When Cu1 La2 Sb4 (P-4m2) is calculated with r2SCAN+rVV10, the calculated energy gap is 0.00 eV.
We ran HSE06 hybrid DFT on Li6NBr3 (P21/c) and found that its calculated energy gap is 3.48 eV.
When O4 Pb1 Zr1 (P2/c) is calculated with HSE06 hybrid DFT, the calculated energy gap is 3.29 eV.
When Ge1 La2 S1 (I4_1/amd) is calculated with HSE06 hybrid DFT, the calculated energy gap is 0.00 eV.
We ran an optimally tuned hybrid with spin-orbit coupling on ordered InAs0.25P0.75 (Amm2) and found that its calculated energy gap is 1.05 eV.
We ran r2SCAN meta-GGA on Nb4 O9 Sr2 Zr1 (P4/mmm) and found that its calculated energy gap is 0.00 eV.
When Ga12 Pt1 Tb4 (Im-3m) is calculated with r2SCAN meta-GGA (remark: 4f levels left out), the calculated energy gap is 0.00 eV.
We ran HSE06 hybrid DFT on Mg4 N4 Zr1 (P-1) and found that its calculated energy gap is 2.41 eV.